Relaxed structures from a DFT study of these cases:
- H2 adsorbed on a full inhibitor layer of C6H6 (bound by C6H6 → C6H5* + ½ H2; 2.6 per nm²) on bare Mo(110)
- the reaction C6H5* + H2 → C6H6 + H* at a full inhibitor layer of C6H6 (bound by C6H6 → C6H5* + ½ H2; 2.6 per nm²) on bare Mo(110)

They can include metastable forms and reference structures, such as a clean host or a free molecule. Learned potentials proposed many of the starting structures, and made any amorphous part.

A slab (C24H22Mo88), relaxed in r2SCAN+rVV10 with the first 44 atoms held:
134
Lattice="12.9631 0 0 -6.1003 11.8623 0 0 0 25" pbc="T T F"
Mo 6.482 0 6
Mo 9.15 0.539 6
Mo 11.819 1.078 6
Mo 1.525 1.618 6
Mo 4.194 2.157 6
Mo 6.863 2.696 6
Mo 9.532 3.235 6
Mo -0.762 3.774 6
Mo 1.906 4.314 6
Mo 4.575 4.853 6
Mo 7.244 5.392 6
Mo -3.05 5.931 6
Mo -0.381 6.47 6
Mo 2.288 7.01 6
Mo 4.957 7.549 6
Mo 7.625 8.088 6
Mo -2.669 8.627 6
Mo 0 9.166 6
Mo 2.669 9.706 6
Mo 5.338 10.245 6
Mo -4.957 10.784 6
Mo -2.288 11.323 6
Mo 0 0 8.223
Mo 2.669 0.539 8.223
Mo 5.338 1.078 8.223
Mo 8.007 1.618 8.223
Mo 10.676 2.157 8.223
Mo 0.381 2.696 8.223
Mo 3.05 3.235 8.223
Mo 5.719 3.774 8.223
Mo 8.388 4.314 8.223
Mo -1.906 4.853 8.223
Mo 0.763 5.392 8.223
Mo 3.431 5.931 8.223
Mo 6.1 6.47 8.223
Mo 8.769 7.01 8.223
Mo -1.525 7.549 8.223
Mo 1.144 8.088 8.223
Mo 3.813 8.627 8.223
Mo 6.482 9.166 8.223
Mo -3.813 9.706 8.223
Mo -1.144 10.245 8.223
Mo 1.525 10.784 8.223
Mo 4.194 11.323 8.223
Mo 11.815 1.101 10.436
Mo 6.844 2.703 10.433
Mo -0.754 3.806 10.397
Mo -0.366 6.448 10.45
Mo 2.292 7.028 10.442
Mo -2.693 8.621 10.436
Mo 2.675 9.73 10.407
Mo 6.478 0.033 10.486
Mo 9.135 0.527 10.492
Mo 1.508 1.601 10.465
Mo 4.158 2.148 10.476
Mo 9.545 3.251 10.481
Mo 1.925 4.313 10.476
Mo 4.6 4.845 10.469
Mo 7.264 5.392 10.453
Mo -3.05 5.974 10.466
Mo 4.939 7.536 10.47
Mo 7.57 8.089 10.452
Mo 0.013 9.175 10.475
Mo 5.344 10.254 10.479
Mo -4.939 10.778 10.461
Mo -2.277 11.305 10.454
Mo 5.423 1.017 12.65
Mo 10.706 2.16 12.557
Mo 0.354 2.711 12.586
Mo 3.096 3.217 12.644
Mo 5.711 3.774 12.573
Mo 8.44 4.256 12.585
Mo 0.775 5.386 12.616
Mo 1.139 8.063 12.575
Mo 3.826 8.611 12.606
Mo 6.489 9.174 12.637
Mo -3.801 9.689 12.579
Mo -1.154 10.27 12.597
Mo 4.186 11.366 12.628
Mo 2.711 0.545 12.75
Mo 8.024 1.737 12.743
Mo -1.855 4.807 12.748
Mo 3.399 5.881 12.674
Mo 8.786 7.052 12.653
Mo -1.475 7.59 12.653
Mo 6.825 11.814 12.681
Mo 6.189 6.442 12.772
Mo 1.636 10.639 12.751
C 0.036 11.465 14.164
C 0.748 1.517 14.295
C -2.893 6.614 14.281
C 4.274 7.375 14.284
C 6.706 0.96 14.556
C 2.166 1.61 14.679
C 5.697 5.045 14.683
C 10.014 5.2 14.683
C -0.505 5.293 14.67
C 5.673 7.475 14.722
C -3.934 11.035 14.681
C 2.702 11.513 14.653
C 0.012 0.369 14.825
C 8.148 0.971 14.802
C 4.215 4.971 14.792
C 3.523 6.222 14.809
C -0.493 6.776 14.787
C -1.769 7.412 14.805
C 0.598 10.297 14.811
C -5.41 10.975 14.812
H 3.777 11.488 14.904
C 2.854 0.406 14.991
H 2.563 2.572 15.017
H 6.242 4.137 14.965
C -1.721 4.553 14.981
H 9.061 4.731 14.971
H 0.412 4.772 14.968
C 6.373 6.279 15.021
H -3.395 10.125 14.967
C 1.986 10.318 15.035
H 6.068 8.439 15.052
H 0.01 9.434 15.11
H 6.126 1.595 15.233
H 12.012 0.493 15.306
H 3.805 4.13 15.348
H 2.59 6.348 15.344
H 0.342 7.233 15.318
H 3.848 0.392 15.421
H -1.665 3.568 15.431
H -1.942 8.324 15.364
H 2.515 9.459 15.435
H 7.138 10.131 15.356
H 7.349 6.279 15.488
H 8.521 1.637 15.579
H 8.662 8.109 16.211
H 8.48 8.427 16.861

A slab (C24H22Mo88), relaxed in r2SCAN+rVV10 with the first 44 atoms held:
134
Lattice="12.9631 0 0 -6.1003 11.8623 0 0 0 25" pbc="T T F"
Mo 6.482 0 6
Mo 9.15 0.539 6
Mo 11.819 1.078 6
Mo 1.525 1.618 6
Mo 4.194 2.157 6
Mo 6.863 2.696 6
Mo 9.532 3.235 6
Mo -0.762 3.774 6
Mo 1.906 4.314 6
Mo 4.575 4.853 6
Mo 7.244 5.392 6
Mo -3.05 5.931 6
Mo -0.381 6.47 6
Mo 2.288 7.01 6
Mo 4.957 7.549 6
Mo 7.625 8.088 6
Mo -2.669 8.627 6
Mo 0 9.166 6
Mo 2.669 9.706 6
Mo 5.338 10.245 6
Mo -4.957 10.784 6
Mo -2.288 11.323 6
Mo 0 0 8.223
Mo 2.669 0.539 8.223
Mo 5.338 1.078 8.223
Mo 8.007 1.618 8.223
Mo 10.676 2.157 8.223
Mo 0.381 2.696 8.223
Mo 3.05 3.235 8.223
Mo 5.719 3.774 8.223
Mo 8.388 4.314 8.223
Mo -1.906 4.853 8.223
Mo 0.763 5.392 8.223
Mo 3.431 5.931 8.223
Mo 6.1 6.47 8.223
Mo 8.769 7.01 8.223
Mo -1.525 7.549 8.223
Mo 1.144 8.088 8.223
Mo 3.813 8.627 8.223
Mo 6.482 9.166 8.223
Mo -3.813 9.706 8.223
Mo -1.144 10.245 8.223
Mo 1.525 10.784 8.223
Mo 4.194 11.323 8.223
Mo 11.816 1.101 10.436
Mo 6.845 2.704 10.433
Mo -0.754 3.806 10.397
Mo 2.292 7.028 10.442
Mo -2.693 8.621 10.436
Mo 2.675 9.73 10.407
Mo 6.477 0.033 10.486
Mo 9.136 0.526 10.492
Mo 1.508 1.601 10.465
Mo 4.157 2.148 10.476
Mo 9.545 3.25 10.482
Mo 1.925 4.314 10.476
Mo 4.6 4.845 10.468
Mo 7.263 5.392 10.454
Mo -3.051 5.975 10.466
Mo -0.366 6.447 10.45
Mo 4.939 7.535 10.47
Mo 7.569 8.089 10.452
Mo 0.013 9.174 10.475
Mo 5.344 10.254 10.479
Mo -4.938 10.778 10.461
Mo -2.277 11.306 10.454
Mo 5.422 1.018 12.649
Mo 10.707 2.161 12.557
Mo 0.355 2.711 12.587
Mo 3.096 3.218 12.644
Mo 5.712 3.773 12.572
Mo 8.44 4.255 12.586
Mo 0.774 5.386 12.617
Mo 1.138 8.062 12.575
Mo 3.827 8.611 12.607
Mo 6.487 9.175 12.636
Mo -3.802 9.689 12.578
Mo -1.155 10.271 12.597
Mo 4.185 11.366 12.628
Mo 2.708 0.545 12.75
Mo 8.023 1.737 12.744
Mo -1.854 4.806 12.748
Mo 3.398 5.881 12.675
Mo 8.784 7.053 12.654
Mo -1.476 7.59 12.654
Mo 1.636 10.638 12.75
Mo 6.825 11.814 12.681
Mo 6.187 6.441 12.775
C 0.035 11.465 14.163
C 0.749 1.515 14.295
C -2.895 6.611 14.281
C 4.273 7.374 14.285
C 6.704 0.96 14.556
C 2.166 1.605 14.684
C 5.689 5.04 14.682
C 10.012 5.198 14.682
C -0.508 5.292 14.671
C 5.67 7.47 14.73
C -3.937 11.032 14.68
C 2.701 11.514 14.653
C 0.01 0.367 14.823
C 8.146 0.972 14.803
C 4.208 4.967 14.786
C 3.519 6.221 14.807
C -0.496 6.775 14.789
C -1.772 7.409 14.806
C 0.598 10.297 14.809
C -5.414 10.971 14.807
H 3.776 11.491 14.906
C 2.852 0.399 14.992
H 2.564 2.566 15.024
H 6.233 4.131 14.961
C -1.723 4.55 14.98
H 9.059 4.727 14.968
H 0.41 4.771 14.97
C 6.367 6.272 15.025
H -3.398 10.119 14.96
C 1.986 10.319 15.034
H 6.067 8.431 15.062
H 0.01 9.435 15.11
H 6.123 1.594 15.233
H 12.012 0.492 15.307
H 3.796 4.127 15.342
H 2.588 6.349 15.349
H 0.34 7.232 15.319
H 7.131 10.127 15.349
H 3.848 0.384 15.418
H -1.667 3.565 15.43
H -1.946 8.322 15.366
H 2.515 9.461 15.435
H 7.344 6.269 15.492
H 8.518 1.638 15.581
H 8.652 8.1 16.168
H 8.451 8.457 16.792

A slab (C24H20Mo88), relaxed in r2SCAN+rVV10 with the first 44 atoms held:
132
Lattice="12.9631 0 0 -6.1003 11.8623 0 0 0 25" pbc="T T F"
Mo 6.482 0 6
Mo 9.15 0.539 6
Mo 11.819 1.078 6
Mo 1.525 1.618 6
Mo 4.194 2.157 6
Mo 6.863 2.696 6
Mo 9.532 3.235 6
Mo -0.762 3.774 6
Mo 1.906 4.314 6
Mo 4.575 4.853 6
Mo 7.244 5.392 6
Mo -3.05 5.931 6
Mo -0.381 6.47 6
Mo 2.288 7.01 6
Mo 4.957 7.549 6
Mo 7.625 8.088 6
Mo -2.669 8.627 6
Mo 0 9.166 6
Mo 2.669 9.706 6
Mo 5.338 10.245 6
Mo -4.957 10.784 6
Mo -2.288 11.323 6
Mo 0 0 8.223
Mo 2.669 0.539 8.223
Mo 5.338 1.078 8.223
Mo 8.007 1.618 8.223
Mo 10.676 2.157 8.223
Mo 0.381 2.696 8.223
Mo 3.05 3.235 8.223
Mo 5.719 3.774 8.223
Mo 8.388 4.314 8.223
Mo -1.906 4.853 8.223
Mo 0.763 5.392 8.223
Mo 3.431 5.931 8.223
Mo 6.1 6.47 8.223
Mo 8.769 7.01 8.223
Mo -1.525 7.549 8.223
Mo 1.144 8.088 8.223
Mo 3.813 8.627 8.223
Mo 6.482 9.166 8.223
Mo -3.813 9.706 8.223
Mo -1.144 10.245 8.223
Mo 1.525 10.784 8.223
Mo 4.194 11.323 8.223
Mo 11.815 1.101 10.436
Mo 6.844 2.704 10.434
Mo -0.754 3.806 10.397
Mo 2.292 7.027 10.442
Mo 7.569 8.09 10.45
Mo -2.693 8.622 10.437
Mo 2.674 9.731 10.406
Mo 6.478 0.033 10.486
Mo 9.135 0.527 10.492
Mo 1.507 1.601 10.465
Mo 4.158 2.148 10.477
Mo 9.546 3.251 10.481
Mo 1.925 4.314 10.476
Mo 4.6 4.845 10.47
Mo 7.264 5.392 10.453
Mo -3.05 5.975 10.465
Mo -0.366 6.448 10.451
Mo 4.938 7.536 10.468
Mo 0.013 9.174 10.475
Mo 5.343 10.254 10.479
Mo -4.939 10.778 10.462
Mo -2.277 11.305 10.454
Mo 5.423 1.018 12.65
Mo 10.707 2.16 12.558
Mo 0.354 2.711 12.586
Mo 3.098 3.215 12.644
Mo 5.712 3.775 12.576
Mo 8.44 4.255 12.585
Mo 0.776 5.386 12.619
Mo 1.139 8.062 12.576
Mo 3.823 8.611 12.604
Mo 6.49 9.173 12.636
Mo -3.802 9.688 12.58
Mo -1.154 10.27 12.596
Mo 4.186 11.366 12.628
Mo 8.024 1.737 12.744
Mo -1.854 4.807 12.745
Mo 3.399 5.88 12.677
Mo 8.786 7.052 12.651
Mo -1.475 7.59 12.656
Mo 1.636 10.639 12.75
Mo 6.824 11.814 12.684
Mo 2.712 0.543 12.751
Mo 6.19 6.443 12.768
C 0.036 11.465 14.164
C 0.756 1.517 14.294
C -2.9 6.609 14.28
C 4.274 7.381 14.283
C 6.706 0.96 14.556
C 2.174 1.609 14.679
C 5.714 5.061 14.689
C 10.008 5.195 14.675
C -0.512 5.291 14.671
C 5.675 7.492 14.708
C -3.929 11.035 14.685
C 2.702 11.513 14.652
C 0.018 0.372 14.828
C 8.148 0.971 14.802
C 4.233 4.98 14.803
C 3.534 6.226 14.814
C -0.504 6.773 14.797
C -1.78 7.407 14.811
C 0.599 10.297 14.81
C -5.405 10.978 14.819
H 3.778 11.488 14.903
C 2.86 0.405 14.992
H 2.573 2.572 15.013
H 6.263 4.158 14.975
C -1.728 4.547 14.976
H 9.054 4.722 14.959
H 0.406 4.772 14.97
C 6.385 6.303 15.015
H 6.065 8.461 15.028
H -3.391 10.122 14.969
C 1.986 10.318 15.035
H 0.011 9.434 15.109
H 6.126 1.596 15.233
H 12.019 0.499 15.31
H 2.597 6.347 15.347
H 0.33 7.23 15.33
H 3.854 0.39 15.421
H -1.672 3.562 15.426
H 3.828 4.138 15.359
H -1.956 8.322 15.366
H 2.516 9.459 15.434
H 7.14 10.136 15.366
H 7.365 6.316 15.476
H 8.522 1.637 15.58

A slab (C18H16Mo88), relaxed in r2SCAN+rVV10 with the first 44 atoms held:
122
Lattice="12.9631 0 0 -6.1003 11.8623 0 0 0 25" pbc="T T F"
Mo 6.482 0 6
Mo 9.15 0.539 6
Mo 11.819 1.078 6
Mo 1.525 1.618 6
Mo 4.194 2.157 6
Mo 6.863 2.696 6
Mo 9.532 3.235 6
Mo -0.762 3.774 6
Mo 1.906 4.314 6
Mo 4.575 4.853 6
Mo 7.244 5.392 6
Mo -3.05 5.931 6
Mo -0.381 6.47 6
Mo 2.288 7.01 6
Mo 4.957 7.549 6
Mo 7.625 8.088 6
Mo -2.669 8.627 6
Mo 0 9.166 6
Mo 2.669 9.706 6
Mo 5.338 10.245 6
Mo -4.957 10.784 6
Mo -2.288 11.323 6
Mo 0 0 8.223
Mo 2.669 0.539 8.223
Mo 5.338 1.078 8.223
Mo 8.007 1.618 8.223
Mo 10.676 2.157 8.223
Mo 0.381 2.696 8.223
Mo 3.05 3.235 8.223
Mo 5.719 3.774 8.223
Mo 8.388 4.314 8.223
Mo -1.906 4.853 8.223
Mo 0.763 5.392 8.223
Mo 3.431 5.931 8.223
Mo 6.1 6.47 8.223
Mo 8.769 7.01 8.223
Mo -1.525 7.549 8.223
Mo 1.144 8.088 8.223
Mo 3.813 8.627 8.223
Mo 6.482 9.166 8.223
Mo -3.813 9.706 8.223
Mo -1.144 10.245 8.223
Mo 1.525 10.784 8.223
Mo 4.194 11.323 8.223
Mo 6.833 2.694 10.434
Mo -0.772 3.808 10.409
Mo 7.253 5.384 10.441
Mo -3.05 5.942 10.441
Mo -0.381 6.472 10.44
Mo 2.683 9.729 10.404
Mo 6.481 0.035 10.487
Mo 9.144 0.524 10.5
Mo 11.826 1.106 10.452
Mo 1.51 1.603 10.461
Mo 4.154 2.152 10.472
Mo 9.524 3.228 10.467
Mo 1.909 4.316 10.475
Mo 4.59 4.847 10.468
Mo 2.287 7.027 10.452
Mo 4.947 7.538 10.463
Mo 7.599 8.078 10.488
Mo -2.676 8.622 10.452
Mo 0.017 9.181 10.47
Mo 5.36 10.256 10.474
Mo -4.937 10.781 10.473
Mo -2.275 11.307 10.463
Mo 8.427 4.323 12.541
Mo 10.695 2.208 12.575
Mo 0.339 2.78 12.627
Mo 3.102 3.208 12.649
Mo 5.718 3.764 12.574
Mo -1.91 4.885 12.571
Mo 0.741 5.384 12.603
Mo 8.814 7.018 12.631
Mo -1.528 7.549 12.58
Mo 1.108 8.04 12.551
Mo 3.838 8.612 12.591
Mo -3.769 9.676 12.64
Mo -1.162 10.245 12.6
Mo 4.206 11.367 12.616
Mo 2.698 0.538 12.738
Mo 5.431 0.997 12.653
Mo 8.029 1.723 12.736
Mo 3.397 5.872 12.676
Mo 6.476 9.167 12.651
Mo 1.655 10.641 12.739
Mo 6.842 11.835 12.717
Mo 6.153 6.415 12.757
H 8.175 8.513 13.737
C 0.051 11.437 14.157
C 0.75 1.6 14.313
C 4.28 7.365 14.266
C 6.721 0.931 14.561
C 2.184 1.682 14.634
C 2.72 11.492 14.644
C 5.71 5.058 14.684
C 5.681 7.484 14.69
C -3.975 11.115 14.741
C 8.161 0.945 14.793
C 4.233 4.989 14.843
C 3.539 6.228 14.83
C 0.62 10.263 14.793
C 0.009 0.492 14.89
H 2.596 2.648 14.95
C -5.437 11.106 14.939
H 3.796 11.471 14.894
C 2.857 0.474 14.974
H 6.263 4.154 14.963
C 6.393 6.299 14.999
H 6.074 8.459 14.998
H -3.445 10.197 15.018
C 2.009 10.29 15.013
H 0.037 9.391 15.084
H 6.143 1.563 15.242
H 11.978 0.638 15.294
H 2.585 6.357 15.327
H 3.857 0.451 15.387
H 3.832 4.154 15.411
H 2.541 9.43 15.406
H 8.548 1.63 15.546
H 7.378 6.303 15.454
H 7.09 10.264 15.466

A slab (C18H16Mo88), relaxed in r2SCAN+rVV10 with the first 44 atoms held:
122
Lattice="12.9631 0 0 -6.1003 11.8623 0 0 0 25" pbc="T T F"
Mo 6.482 0 6
Mo 9.15 0.539 6
Mo 11.819 1.078 6
Mo 1.525 1.618 6
Mo 4.194 2.157 6
Mo 6.863 2.696 6
Mo 9.532 3.235 6
Mo -0.762 3.774 6
Mo 1.906 4.314 6
Mo 4.575 4.853 6
Mo 7.244 5.392 6
Mo -3.05 5.931 6
Mo -0.381 6.47 6
Mo 2.288 7.01 6
Mo 4.956 7.549 6
Mo 7.625 8.088 6
Mo -2.669 8.627 6
Mo 0 9.166 6
Mo 2.669 9.706 6
Mo 5.338 10.245 6
Mo -4.956 10.784 6
Mo -2.288 11.323 6
Mo 0 0 8.223
Mo 2.669 0.539 8.223
Mo 5.338 1.078 8.223
Mo 8.007 1.618 8.223
Mo 10.676 2.157 8.223
Mo 0.381 2.696 8.223
Mo 3.05 3.235 8.223
Mo 5.719 3.774 8.223
Mo 8.388 4.314 8.223
Mo -1.906 4.853 8.223
Mo 0.763 5.392 8.223
Mo 3.431 5.931 8.223
Mo 6.1 6.47 8.223
Mo 8.769 7.01 8.223
Mo -1.525 7.549 8.223
Mo 1.144 8.088 8.223
Mo 3.813 8.627 8.223
Mo 6.482 9.166 8.223
Mo -3.813 9.706 8.223
Mo -1.144 10.245 8.223
Mo 1.525 10.784 8.223
Mo 4.194 11.323 8.223
Mo 11.825 1.107 10.447
Mo 6.832 2.694 10.43
Mo -0.772 3.807 10.406
Mo 7.251 5.385 10.433
Mo -0.375 6.473 10.448
Mo 2.291 7.028 10.448
Mo -2.67 8.621 10.447
Mo 2.684 9.731 10.402
Mo 6.48 0.038 10.486
Mo 9.144 0.524 10.499
Mo 1.509 1.605 10.461
Mo 4.153 2.149 10.476
Mo 9.527 3.229 10.462
Mo 1.907 4.312 10.482
Mo 4.59 4.847 10.469
Mo -3.055 5.955 10.457
Mo 4.947 7.538 10.466
Mo 7.596 8.077 10.481
Mo 0.02 9.181 10.467
Mo 5.361 10.249 10.476
Mo -4.934 10.778 10.46
Mo -2.278 11.308 10.462
Mo 8.422 4.291 12.529
Mo 10.699 2.203 12.576
Mo 0.327 2.765 12.641
Mo 3.105 3.217 12.649
Mo 5.711 3.767 12.578
Mo -1.909 4.869 12.609
Mo 0.747 5.384 12.599
Mo 8.816 7.01 12.64
Mo -1.508 7.569 12.596
Mo 1.122 8.037 12.554
Mo 3.842 8.616 12.589
Mo 6.515 9.168 12.647
Mo -3.791 9.678 12.611
Mo -1.15 10.251 12.592
Mo 4.197 11.367 12.621
Mo 2.7 0.544 12.749
Mo 5.432 1.005 12.656
Mo 8.028 1.728 12.737
Mo 3.409 5.886 12.676
Mo 6.191 6.433 12.749
Mo 1.651 10.636 12.741
Mo 6.844 11.829 12.685
H -2.577 6.437 13.743
C 0.053 11.437 14.157
C 0.78 1.523 14.29
C 4.309 7.384 14.267
C 6.727 0.929 14.559
C 2.72 11.476 14.644
C 2.198 1.615 14.679
C 5.739 5.065 14.676
C 5.716 7.497 14.676
C -3.929 11.041 14.684
C 0.032 0.39 14.836
C 8.169 0.934 14.789
C 4.262 5.001 14.833
C 3.571 6.243 14.826
C 0.614 10.261 14.797
C -5.401 10.997 14.846
H 3.796 11.451 14.898
C 2.876 0.406 14.987
H 2.596 2.578 15.013
H 6.291 4.162 14.959
C 6.427 6.306 14.985
H 6.111 8.469 14.989
H -3.39 10.122 14.953
C 2.003 10.279 15.016
H 0.026 9.392 15.086
H 6.154 1.561 15.244
H 12.033 0.536 15.311
H 2.615 6.369 15.322
H 3.871 0.38 15.414
H 3.855 4.163 15.395
H 7.408 6.308 15.447
H 2.529 9.415 15.409
H 7.142 10.162 15.399
H 8.561 1.617 15.54
